First-principles data

formula & method & remark & forward activation barrier from the adsorbed reactant [eV] & apparent activation energy relative to the gas-phase reactant [eV] \\
\hline
dissociation of adsorbed Al(CH$_3$)$_2$Br into adsorbed Al(CH$_3$)$_2$ and an adsorbed Br atom on Al-terminated γ-TiAl(110) & RPBE//rev-vdW-DF2 & the top lies below the separated reactants or products & 0.12 & -0.40 \\